Calculated properties

formula & case & functional & remark & result \\
\hline
Ge dopant on the Zr site at the 180° (010) domain wall in orthorhombic Pca2_1 ZrO$_{2}$ & tetragonal order reversed and polar layers in registry across the DW (local Pbca structure), defect charge 0, site (0, 0, 0) of the nonpolar reference cell, 1 defect/54 Å² of DW, DW propagation by O displacement across the cation plane & r2SCAN on r2SCAN+rVV10 geometries & not checked against measurements & E$_{a}$ for the wall step through the defect, easier direction 0.461 eV; domain-wall step barrier through the defect, harder direction 0.914 eV; overall energy barrier for the domain wall to pass the defect, easier direction 1.145 eV; overall DW propagation barrier across the defect site (harder direction) 1.146 eV; intrinsic domain-wall motion barrier (no defect) for the same wall area 0.688 eV \\
N dopant on the O site at the 180° (010) domain wall in orthorhombic Pca2_1 HfO$_{2}$ & tetragonal order retained and polar layers in registry across the DW, defect charge -1, site (0.25, 0.75, 0.25) of the nonpolar reference cell, O site coordination 3, 1 defect/106 Å² of DW, DW propagation by intra-tetrahedral O displacement & PBEsol on r2SCAN+rVV10 geometries & not checked against measurements; uncorrected for its images' field, which can attract the wall & E$_{a}$ for the wall step through the defect, easier direction 0.196 eV; domain-wall step barrier through the defect, harder direction 0.196 eV; overall energy barrier for the domain wall to pass the defect, easier direction 0.603 eV; overall DW propagation barrier across the defect site (harder direction) 0.606 eV \\
Mg_Al + V_N complex at the (10$\bar{1}$0)-plane 180° domain wall in wurtzite AlN & zigzag IDB*, defect charge +2 e, positions (0.333, 0.667, 0) and (0.333, 0.667, -0.5) in fractions of the non-polar parent unit cell, 1 defect/93 Å² of domain wall, wall constrained to stay flat while moving & HSE06 on r2SCAN+rVV10 geometries & not checked against measurements; uncorrected for its images' field, which can attract the wall & E$_{a}$ for the wall step through the defect, easier direction 2.055 eV; domain-wall step barrier through the defect, harder direction 3.348 eV; overall energy barrier for the domain wall to pass the defect, easier direction 3.756 eV; overall DW propagation barrier across the defect site (harder direction) 3.806 eV \\
vacancy on the O sublattice at the 180° ferroelectric domain wall on (010) in polar orthorhombic (Pca2₁) Hf$_{0.5}$Zr$_{0.5}$O$_{2}$ & for a defect in the 0 charge state on the 3-fold oxygen site at (0.25, 0.75, 0.25) of the nonpolar parent cell, one per 53 Å² of wall, cation layers alternating along c, tetragonal distortion inverted, polar layers in registry, Pbca-like wall advancing as O moves through the cation plane & r2SCAN+rVV10 & not checked against measurements & E$_{a}$ for the wall step through the defect, easier direction 0.675 eV; domain-wall step barrier through the defect, harder direction 0.744 eV; overall energy barrier for the domain wall to pass the defect, easier direction 0.795 eV; overall DW propagation barrier across the defect site (harder direction) 0.809 eV; intrinsic domain-wall motion barrier (no defect) for the same wall area 0.743 eV \\
Hf in place of Zr at the 180° domain wall on (100) in polar orthorhombic (Pca21) ZrO2 & with the tetragonal pattern kept and the polar layers in register, charge 0, defect at (0, 0, 0) of the non-polar parent's cell, one defect per 51 Å² of wall, wall moving with oxygen staying in its cation tetrahedron & PBEsol on r2SCAN+rVV10 geometries & not checked against measurements; the fixed cell favours places midway through a step; depends on the cell's width & E$_{a}$ for the wall step through the defect, easier direction 0.244 eV; domain-wall step barrier through the defect, harder direction 0.244 eV; overall energy barrier for the domain wall to pass the defect, easier direction 0.248 eV; overall DW propagation barrier across the defect site (harder direction) 0.249 eV \\
(Sc_Al)₂ complex at the 180° domain wall lying in the (10$\bar{1}$0) plane of wurtzite AlN & zigzag IDB*, defect charge 0 e, positions (0.333, 0.667, 0) and (0.333, -0.333, 0) in fractions of the non-polar parent unit cell, 1 defect/93 Å² of domain wall, wall constrained to stay flat while moving & PBEsol on r2SCAN+rVV10 geometries & not checked against measurements & E$_{a}$ for the wall step through the defect, easier direction 2.708 eV; domain-wall step barrier through the defect, harder direction 2.898 eV; overall energy barrier for the domain wall to pass the defect, easier direction 2.994 eV; overall DW propagation barrier across the defect site (harder direction) 3.025 eV; intrinsic domain-wall motion barrier (no defect) for the same wall area 2.868 eV \\
Mg_Ga–O_N pair at the 180° (10$\bar{1}$0) domain wall in wurtzite GaN & zigzag IDB*, defect charge 0 e, positions (0.333, 0.667, 0) and (0.333, 0.667, -0.5) in fractions of the non-polar parent unit cell, 1 defect/99 Å² of domain wall, wall constrained to stay flat while moving & r2SCAN+rVV10 & not checked against measurements & E$_{a}$ for the wall step through the defect, easier direction 3.238 eV; domain-wall step barrier through the defect, harder direction 3.260 eV; overall energy barrier for the domain wall to pass the defect, easier direction 3.529 eV; overall DW propagation barrier across the defect site (harder direction) 3.918 eV; intrinsic domain-wall motion barrier (no defect) for the same wall area 3.439 eV \\
substitutional Hf on the Al site at the 180° domain wall lying in the (10$\bar{1}$0) plane of wurtzite AlN & zigzag IDB*, ε$_{xx}$ = ε$_{yy}$ = -2% with z along the polar axis, charge q = +1, 1 defect per 92 Å² of domain wall, wall displaced as a flat plane & LDA on r2SCAN+rVV10 geometries & not checked against measurements; uncorrected for its images' field, which can attract the wall & E$_{a}$ for the wall step through the defect, easier direction 3.376 eV; domain-wall step barrier through the defect, harder direction 3.498 eV; overall energy barrier for the domain wall to pass the defect, easier direction 3.764 eV; overall DW propagation barrier across the defect site (harder direction) 3.773 eV \\
H$_{i}$⁺ bonded to O at the 180° domain boundary on the (010) plane in polar Pca2₁ Hf$_{0.5}$Zr$_{0.5}$O$_{2}$ & for a defect in the +1 charge state on the 3-fold oxygen site at (0.25, 0.75, 0.25) of the nonpolar parent cell, one per 53 Å² of wall, cation layers alternating along c, tetragonal distortion inverted, polar layers in registry, Pbca-like wall advancing as O moves through the cation plane & r2SCAN on r2SCAN+rVV10 geometries & not checked against measurements; uncorrected for its images' field, which can attract the wall & E$_{a}$ for the wall step through the defect, easier direction 0.734 eV; domain-wall step barrier through the defect, harder direction 0.790 eV; overall energy barrier for the domain wall to pass the defect, easier direction 0.869 eV; overall DW propagation barrier across the defect site (harder direction) 0.889 eV \\
Sc dopant on the Hf site at the 180° (010) domain wall in orthorhombic Pca2_1 Hf$_{0.5}$Zr$_{0.5}$O$_{2}$ & X$_{2}$^- mode changes sign across the DW, polar layers unshifted (locally Pbca), [001] layered cation ordering, q = -1, site (0, 0, 0) in the nonpolar reference cell, 1 defect/53 Å² of DW, DW motion by O shifts across the cation plane & HSE06 on r2SCAN+rVV10 geometries & not checked against measurements; uncorrected for its images' field, which can attract the wall & E$_{a}$ for the wall step through the defect, easier direction 0.929 eV; domain-wall step barrier through the defect, harder direction 0.929 eV; overall energy barrier for the domain wall to pass the defect, easier direction 0.929 eV; overall DW propagation barrier across the defect site (harder direction) 0.929 eV \\
Bi dopant on the Hf site at the 180° (010) domain wall in orthorhombic Pca2_1 Hf$_{0.5}$Zr$_{0.5}$O$_{2}$ & X$_{2}$^- mode changes sign across the DW, polar layers unshifted (locally Pbca), [001] layered cation ordering, q = -1, site (0, 0, 0) in the nonpolar reference cell, 1 defect/53 Å² of DW, DW motion by O shifts across the cation plane & r2SCAN+rVV10 & not checked against measurements; uncorrected for its images' field, which can attract the wall & E$_{a}$ for the wall step through the defect, easier direction 0.788 eV; domain-wall step barrier through the defect, harder direction 0.864 eV; overall energy barrier for the domain wall to pass the defect, easier direction 0.825 eV; overall DW propagation barrier across the defect site (harder direction) 0.895 eV \\
180° (11$\bar{2}$0) domain wall in wurtzite AlN containing a V_Al–O_N defect complex & inversion boundary with armchair geometry, translated as a flat plane, one defect of charge -2 per 107 Å² of boundary, on sites (0.333, 0.667, 0) and (0.333, 0.667, -0.5) of the nonpolar prototype cell & r2SCAN on r2SCAN+rVV10 geometries & not checked against measurements; the defect partly reverses its neighbours; uncorrected for its images' field, which can attract the wall & E$_{a}$ for the wall step through the defect, easier direction 0.924 eV; domain-wall step barrier through the defect, harder direction 1.276 eV; overall energy barrier for the domain wall to pass the defect, easier direction 2.297 eV; overall DW propagation barrier across the defect site (harder direction) 3.138 eV \\
Sc_Al–O_N pair at the 180° (10$\bar{1}$0) domain wall in wurtzite AlN & zigzag IDB*, defect charge +1 e, positions (0.333, 0.667, 0) and (0.667, 0.333, 0) in fractions of the non-polar parent unit cell, 1 defect/93 Å² of domain wall, wall constrained to stay flat while moving & r2SCAN+rVV10 & not checked against measurements; uncorrected for its images' field, which can attract the wall & E$_{a}$ for the wall step through the defect, easier direction 2.495 eV; domain-wall step barrier through the defect, harder direction 2.505 eV; overall energy barrier for the domain wall to pass the defect, easier direction 3.226 eV; overall DW propagation barrier across the defect site (harder direction) 3.283 eV \\
substitutional In on the Ga site at the 180° domain wall lying in the (21$\bar{3}$0) plane of wurtzite GaN & IDB* wall with one kink per 2.5 unit cells, moving by kink propagation, q = 0, wall area per defect 87 Å² & PBEsol on r2SCAN+rVV10 geometries & not checked against measurements & E$_{a}$ for the wall step through the defect, easier direction 1.037 eV; domain-wall step barrier through the defect, harder direction 1.043 eV; overall energy barrier for the domain wall to pass the defect, easier direction 1.235 eV; overall DW propagation barrier across the defect site (harder direction) 1.243 eV; intrinsic domain-wall motion barrier (no defect) for the same wall area 1.095 eV \\
vacancy on the O sublattice at the 180° ferroelectric domain wall on (010) in polar orthorhombic (Pca2₁) HfO$_{2}$ & sign-flipped tetragonal distortion, zero polar-layer shift, Pbca-like at the wall, q = +1, defect at x = 0.25, y = 0.25, z = 0.25 of the nonpolar parent cell, 4-fold O site, areal density 1/(53 Å²) on the wall, wall migration with oxygen passing through the plane of cations & HSE06 on r2SCAN+rVV10 geometries & not checked against measurements; uncorrected for its images' field, which can attract the wall & E$_{a}$ for the wall step through the defect, easier direction 1.132 eV; domain-wall step barrier through the defect, harder direction 1.181 eV; overall energy barrier for the domain wall to pass the defect, easier direction 1.205 eV; overall DW propagation barrier across the defect site (harder direction) 1.206 eV \\
Y dopant on the Hf site at the 180° (100) domain wall in orthorhombic Pca2_1 Hf$_{0.5}$Zr$_{0.5}$O$_{2}$ & with the tetragonal pattern reversed and the polar layers in register, cations ordered in planes that alternate along c, charge -1, defect at (0, 0, 0) of the non-polar parent's cell, one defect per 51 Å² of wall, wall moving with oxygen crossing the cation plane & r2SCAN+rVV10 & not checked against measurements; uncorrected for its images' field, which can attract the wall & E$_{a}$ for the wall step through the defect, easier direction 0.018 eV; domain-wall step barrier through the defect, harder direction 0.170 eV; overall energy barrier for the domain wall to pass the defect, easier direction 0.261 eV; overall DW propagation barrier across the defect site (harder direction) 0.261 eV \\